{"compound": "rhombohedral KNbO3", "system": "-4.5% biaxial strain parallel to (11-20)", "method": "WC", "CBM effective mass [mₑ]": 0.40}
{"compound": "cubic Zr4N", "space_group": "Pm-3m, #221", "method": "DFT (r2SCAN)", "E_form [eV atom⁻¹]": -0.81}
{"compound": "orthorhombic VMnCoCu", "space_group": "Pmmm, #47", "method": "DFT (LDA)", "remark": "doubtful", "MCA energy (positive for easy-axis anisotropy) [meV/atom]": -0.018, "MAE per unit volume (positive for easy-axis anisotropy) [MJ/m³]": -0.270, "orbital contribution to the magnetic moment of the most magnetic element [μ_B]": 0.022, "ν (Hill average)": 0.295, "polycrystalline longitudinal sound velocity [km s⁻¹]": 6.650, "aggregate shear-wave velocity V_S [km s⁻¹]": 3.585}
{"compound": "trigonal MgLaNi2Ga2", "space_group": "P-3m1, #164", "system": "+0.8% biaxial strain parallel to (0001)", "method": "TPSS", "density of states within about 0.2 eV of the Fermi energy [states/eV per atom]": 0.627}
{"compound": "tetragonal CrCu3", "space_group": "I4/mmm, #139", "method": "PET-OMat-S (machine-learned potential)", "compression modulus [GPa]": 117}
{"compound": "tetragonal VWMoPd", "space_group": "I4mm, #107", "method": "PET-OMat-S (machine-learned potential)", "volume [Å3/atom]": 15.2}
{"compound": "Ag8Ge", "space_group": "I4/mmm", "method": "DFT (PBEsol)", "compression modulus [GPa]": 114}
{"compound": "Cs2ZnSi", "space_group": "Cmcm", "method": "optB88-vdW", "volume [Å3/atom]": 38.0}